crystal  symmetry  case  method  minimum optical phonon frequency ω<sub>min</sub> at the Γ point (imaginary modes negative) [cm⁻¹]
Na2YAsO4  P2/m  -  HSE06  -336.2
Sc3Sb2  R-3m  on the lattice of Sc3Bi2  r2SCAN  45.82